Calculated properties

Formula; Case; Method; Remark; new O-H bond length in the product [Å]
amorphous SiO2 with 4.1 OH per nm²; "etch step (*O)SiF3 + H2O(g) + H2O(g) → *OH + H2O(g) + SiF3(OH)(g) (H2O breaking the last Si-O back bond, with a second H2O as the proton's relay; once the site has reacted with 2 HF), at the Si that starts bonded to F at 1.56, F at 1.57, F at 1.57 and O at 1.60 Å, whose 1.60 Å bond breaks, 1.45 nm² cell"; r²SCAN+rVV10; "one patch of a glass that a learned potential made; one site of one small amorphous model; the surface is metastable, as it has a lower form"; 0.98